PBEsol run on Pt2Nb, (110)-oriented film, about 10 Å thick, with Hf for the outermost Nb finished: mean nearest-neighbour (NN) spacing = 2.691 Å, vertical distance between the top and bottom atoms = 7.178 Å, substituent–host nearest-neighbor distance in the film = 2.742 Å